DFT results

bare W(110), reaction HfCp2Cl2 → Hf(C5H5)2Cl* + Cl* (HfCp2Cl2 = dichlorobis(cyclopentadienyl)hafnium) at a full inhibitor layer of (dimethylamino)trimethylsilane (bound by SiMe3(NMe2) → SiC5H14N* + ½ H2; 2.0 per nm²), 1.48 nm² cell, gas at 10 Pa / transition-state theory on optB88-vdW//r2SCAN+rVV10 (remark: not checked against measurements; its electronic state is in doubt; the inhibitors move aside, over an unknown barrier; with estimated vibrations) / log10 of the forward rate constant from the adsorbed state (s⁻¹) at 250 °C: 2.0
the reaction AlH2Br* → AlH2* + Br* on Al-terminated Al3Ta(110) / harmonic transition-state theory on optB88-vdW//rev-vdW-DF2 (remark: the same calculation in rev-vdW-DF2 missed its lab check on barriers) / 200 °C forward rate constant, log10(k/s⁻¹): 7.2 / 300 °C forward rate constant, log10(k/s⁻¹): 8.2 / 400 °C forward rate constant, log10(k/s⁻¹): 8.9 / log10 of the backward rate constant in site⁻¹ s⁻¹ at 300 °C and unit coverages: 11.5 / log10 of the reactive sticking coefficient at 300 °C: 0.0
amorphous oxide with a metal composition of In:Ga:Zn = 1:1:2, mean spectrum of 8 random O atoms, defect-free, quenched sample 1, 1 eV broadening, energy scale calibrated to ZnO's measured peak / r2SCAN with a full core hole (remark: such values missed their lab check; a learned potential made the glass) / O K-edge onset energy (σ = 0.25 Mb): 531.98 eV / spectral centroid Ec of the oxygen K-edge absorption in the range 528 to 548 eV: 538.61 eV / oxygen K-shell absorption peak energy Ep (only peak): 534.4 eV
alpha-Al2O3 (space group R-3c), (H_i + Cl_O) complex, charge +1, spin 1/2, about C1 symmetry, nucleus: Al with 5 O at 1.78 to 2.04 Å, 1 H at 1.83 Å and 1 Cl at 2.26 Å, 1.83 Å from the atom with the most spin / HSE06 (remark: this charge is never the stable one; the isotropic part lacks core polarization) / ²⁷Al isotropic hyperfine coupling constant: -25.4 MHz / ²⁷Al anisotropic hyperfine constant b (A∥ = a + 2b): 5.63 MHz
gaseous ZrCp2Cl2, 10 Pa in 100 Pa of N2 / unimolecular rate theory on r2SCAN-D4//PBE0-D3(BJ) (remark: the same calculation in ωB97M-V missed its lab check on main-group rates) / decadic logarithm of the maximum total rate coefficient for single-step unimolecular decomposition in s⁻¹ at 100 °C: -27.6 / decadic logarithm of the maximum total rate coefficient for single-step unimolecular decomposition in s⁻¹ at 200 °C: -17.3 / decadic logarithm of the maximum total rate coefficient for single-step unimolecular decomposition in s⁻¹ at 300 °C: -10.7 / decadic logarithm of the maximum total rate coefficient for single-step unimolecular decomposition in s⁻¹ at 400 °C: -6.1 / conservative (lower-bound) decomposition temperature, total one-step unimolecular rate of 0.01 s⁻¹: 525 °C
freestanding (001)-oriented HfO2 thin film 3 cation layers thick, cut from the ferroelectric orthorhombic Pca2_1 phase, polar axis c, bare / r2SCAN+rVV10 (remark: this method missed its lab check; it may have no barrier to the lower form; only metastable) / relative change in interlayer spacing from the bulk value for cation layers 1 and 2 (layer 1 at the positive face of the polarisation): -3.2 % / relative change in interlayer spacing from the bulk value for cation layers 2 and 3 (layer 1 at the positive face of the polarisation): -0.8 %
shandite-type Tl2Rh3S2, r2SCAN structure / LAK + Boltzmann transport with a constant mean free path (remark: the same calculation in r2SCAN missed its lab check) / normal Hall coefficient at 295 K (low field along a, negative for n-type conduction): 3.49 ×10⁻¹⁰ m³/C / RH (ordinary, B → 0, B ∥ c, T = 295 K, negative if electron-like): 7.66 ×10⁻¹⁰ m³/C / direction-averaged ordinary low-field Hall coefficient RH at 295 K (negative for electrons): 4.88 ×10⁻¹⁰ m³/C
otherwise H-covered Si(001)-2×1, with one Sb atom in the nearest like top site that isn't bonded to the site, reaction SiHCl3(g) → SiHCl2* + Cl* (dissociative adsorption) at the two atoms of one dimer (bare Si and bare Si), no H on Sb, 2.36 nm² cell / r2SCAN+rVV10 / difference in zero-point energy between the transition state and the adsorbed state: -0.01 eV / zero-point energy correction to the transition-state energy relative to the separated reactants: 0.00 eV / ZPE shift of the initial-state adsorption energy (before reaction): 0.01 eV / ΔZPE of reaction (separated reactants → product): 0.03 eV
surface reaction Al(CH3CH(CH2)CH3)_ads → Al_ads + CH3CH(CH2)CH3_ads on Al/Ni-terminated NiAl(110) / RPBE//rev-vdW-DF2 (remark: the saddle has no imaginary mode on a rigid slab) / activation barrier relative to the adsorbed reactant: 1.90 eV
Ti(CH3CH(CH3)O)N adsorbed on N/Ti-terminated TiN(100) / rev-vdW-DF2 / net adsorbate charge (Bader partitioning of the electron density): -0.54 e / ΔΦ (after minus before adsorption) at one adsorbate per 1.07 nm²: 0.28 eV / largest harmonic frequency of the adsorbed species: 3013 cm^-1
Si (space group Fd-3m), under a constant hydrostatic pressure of 4 GPa, in tension along [100], other stresses relaxed, stress and strain counted from the hydrostatic state / RPBE / true tensile stress σ at ε = 1%: 1.28 GPa / true tensile stress σ at ε = 2.5%: 3.25 GPa / true tensile stress σ at ε = 5%: 6.66 GPa / true tensile stress σ at ε = 7.5%: 10.2 GPa / true tensile stress σ at ε = 10%: 13.7 GPa / true tensile stress σ at ε = 12.5%: 17.2 GPa
gas-phase reaction AlH(CH3)Cl → Al(CH2)Cl + H2 / transition-state theory on r2SCAN-D4//PBE0-D3(BJ) with Lindemann falloff (remark: the same calculation in ωB97M-V missed its lab check on main-group rates; the saddle lies below the separated products) / log₁₀ of the unimolecular rate constant k_uni (s⁻¹) at 300 °C in 100 Pa of N2: -14.0
InMe3 adsorbed on fluorinated monoclinic ZrO2(-111), with 18.0 F per nm², coverage 0.75 per nm², reacted: split into InC2H6 (on F) and CH3 (on Zr), 1 In-C bond opened / rev-vdW-DF2//r2SCAN+rVV10 (remark: not checked against measurements; the surface is metastable, as it has a lower form; other products may be lower) / reactive adsorption energy relative to the gas-phase molecule (negative = exothermic): -1.06 eV
amorphous In-Zn oxide (In:Zn = 2:1), O atom (bonded to 3 In and 1 Zn; 2.73 Å from the defect) at an O vacancy holding one H (charge -1; as H on metal; the missing O was bonded to 3 In and 1 Zn; nearest metals Zn at 1.8 Å, In at 1.8 Å, In at 2.2 Å, Zn at 2.9 Å and In at 3.2 Å) / HSE06 on r2SCAN geometries (remark: such values missed their lab check; a learned potential made the glass; it may ionize in a larger cell; metals trap two of the electrons, and in HSE06 such forms are almost never as stable as charge +1) / NQCC C_Q for ¹⁷O: -2.30 MHz
pair of neutral Bi atoms in vacuum, lowest electronic state found, spin-unrestricted / scalar-relativistic LDA (remark: unlike r2SCAN's) / net number of unpaired electrons at 0.7 Å: 4
gas-phase reaction GeI → Ge + I / PBE0-D3(BJ) (remark: spin-orbit coupling is treated only roughly) / interatomic distance from germanium to the iodine atom of the leaving ligand in the reactant: 2.525 Å / overall Wiberg-Mayer bond order between the leaving ligand and the rest of the complex: 1.34 / relaxed force constant of the cleaved bond, before cleavage: 161 N/m / q_Bader(leaving ligand) in the reactant: -0.40 e / De (frozen fragment geometries): 311 kJ mol⁻¹
reaction HF + SiH2F(GeH3) → SiHF2(GeH3) + H2 in aqueous solution, undissociated molecules at 1 mol/L in pure water, no explicit solvent / r2SCAN-D4/SMD//B3LYP-D4 (remark: checked against only a few measurements; the continuum hydrates HF too weakly) / free energy of reaction ΔGr (T = 25 °C): -116.4 kJ mol⁻¹
TaC (space group Fm-3m), point defect Ag_Ta / r2SCAN / Ag Bader charge: 0.49 e / local magnetic moment on Ag: 0.0 μB / relaxation volume ΔV_rel: 3.7 Å3 / closest Ag-C contact: 2.34 Å
C (space group Fd-3m), point defect Ni_i, in the lowest form on its migration path / HSE06 (remark: the same calculation in r2SCAN missed its lab check) / relaxation volume in charge state 0: 15.4 Å3
gas-phase reaction SiF3(NHiPr) → SiF3(NH2) + propene / r2SCAN-D4//PBE0-D3(BJ) (remark: not checked against measurements) / 298 K reaction enthalpy: 68.9 kJ mol⁻¹
tetragonal (P4mm) BaTiO3(001) sandwiched between short-circuited Pt(001) electrodes, 17 cation planes thick, ending in TiO2, at -1% biaxial strain, fcc Pt strained to fit the film, abrupt single-domain model, planes counted from the interface that the polarization points away from / r2SCAN+rVV10 (remark: not checked against measurements) / polar cation–anion offset (out of plane, cation plane no. 7): 0.14 Å / polar cation–anion offset (out of plane, cation plane no. 8): 0.12 Å / polar cation–anion offset (out of plane, cation plane no. 9): 0.14 Å / polar cation–anion offset (out of plane, cation plane no. 10): 0.12 Å / polar cation–anion offset (out of plane, cation plane no. 11): 0.14 Å / polar cation–anion offset (out of plane, cation plane no. 12): 0.12 Å
gas-phase reaction GaMe2(OiPr) + HF → GaMe2F + iPrOH / CCSD(T)//PBE0-D3(BJ) (remark: not checked against measurements) / 298 K reaction enthalpy: -28.6 kJ mol⁻¹
amorphous gallium zinc oxide with an atomic Ga:Zn ratio of 2:1, O atom (bonded to 1 Ga and 2 Zn; 3.50 Å from the defect) at interstitial H (charge +1; as a hydroxyl; nearest metals Zn at 2.3 Å, Ga at 2.4 Å, Zn at 2.6 Å, Zn at 2.8 Å and Ga at 3.1 Å) / LAK on r2SCAN geometries (remark: such values missed their lab check; a learned potential made the glass; the sign means little, as η is near 1) / NQCC C_Q for ¹⁷O: -3.38 MHz
WSi2 (space group I4/mmm), Na diffusion by exchange with a vacancy, on Si's site, paired with a vacancy of Si / optB86b-vdW on r2SCAN geometries (remark: not checked against measurements; may not be converged with the cell's size) / Eb(solute–vacancy), with Eb > 0 for attraction: -0.02 eV
gas-phase reaction Hf(MeCp)2(CH3)2 + HOSiH2OSiH2OH → Hf(OSiH2OSiH2OH)(MeCp)(CH3)2 + MeCpH, path: direct proton transfer from the second OH; second reactant: a molecular model of a pair of neighbouring silanols; surface modeled: silica; MeCpH: 1-methylcyclopentadiene / PW6B95-D3(BJ)//ωB97X-D3(BJ) (remark: not checked against measurements; part of the path wasn't followed, so the barrier may be higher) / TS enthalpy at 298 K relative to separated reactants (singlet pathway, step 2 of 2): 38.6 kJ mol⁻¹
low-density a-InGaZnO4 (ρ = 5.24 g/cm³), Zn atom (bonded to 4 O; 2.14 Å from the defect) at an O vacancy holding one H (charge +1; as H on metal; the missing O was bonded to 1 Ga and 2 Zn; nearest metals Ga at 1.6 Å, Zn at 2.0 Å, Zn at 2.1 Å, Zn at 3.4 Å and Ga at 3.6 Å) / HSE06 on r2SCAN geometries (remark: such values missed their lab check; a learned potential made the glass) / ⁶⁷Zn quadrupolar coupling constant C_Q: 30.2 MHz
O(2×2)/Ru(0001) surface with hcp-site O at 1/4 ML coverage, N atom (in FN; bonded to F, and to 3 Ru of the surface) of reacted NF3 (split into FN (on Ru) and 2 × F (on Ru)), coverage 0.99 per nm² / r2SCAN on r2SCAN+rVV10 geometries (remark: other products may be lower) / Bader effective charge of nitrogen in the ground state: -0.33 e / final-state Bader charge of N, including the core-hole charge: -0.47 e / core-hole-induced increase in the adsorbate's Bader electron count (overestimates CT): 1.02
gas-phase reaction MoOF4 + SiH(OSiH3)3 → MoH(O)F3 + SiF(OSiH3)3, second reactant: a molecular model of a hydride; surface modeled: silica / PBE0-D3(BJ)//ωB97X-D3(BJ) (remark: not checked against measurements) / ΔHr(T = 298 K): -41.1 kJ mol⁻¹
reaction Al(Me-amd)* → Al* + Me-amd* on Ir(111), Me-amd: N,N'-dimethylacetamidinate / optB88-vdW//rev-vdW-DF2 (remark: the same calculation in rev-vdW-DF2 missed its lab check) / activation barrier relative to the adsorbed reactant: 0.85 eV
freestanding (001)-oriented brookite (Pbca) TiO2 film 2 cation layers thick, indexed on a 9.2 × 5.4 × 5.1 Å cell, bare / r2SCAN+rVV10 (remark: not checked against measurements; the film left that phase as it relaxed, and what it became depends on the search; the k-mesh can miss a band edge) / ionization energy averaged over both surfaces: 8.69 eV / E_vac − E_CBM averaged over both faces: 4.42 eV / theoretical band gap Eg (counting any surface states): 4.28 eV
a-TiSi2O6, reaction Ti-O + H2O → Ti-OH + H-O of one molecule with one Ti-O bond, at one 1.8 Å bond picked as typical, with the attacked Ti bonded to 5 O, and the leaving O to 1 Si and 1 Ti at an angle of 123° to the bond, at the transition state / r2SCAN+rVV10 (remark: a learned potential made the glass; the attacked bond doesn't fully break; a higher saddle may lie on the way) / distance between the attacked Ti and the leaving O: 2.14 Å / Ti–O distance (attacked atom to the molecule's O): 1.93 Å / distance of the transferred hydrogen atom from the molecule's oxygen atom: 1.66 Å / O(leaving)–H(transferred) distance: 1.00 Å
Mo (space group Im-3m), step along [01-1] (that of faces tilted towards (111)) on the (211) surface, unreconstructed, one layer high, from the vicinal (322) surface with terraces 9.0 Å wide / LDA on rescaled PBEsol geometries (remark: the same calculation in r2SCAN+rVV10 missed its lab check; depends on the convention for the terraces' area, here their perpendicular projection) / ledge formation energy per edge repeat unit: 354 meV / step line energy: 80.4 meV/Å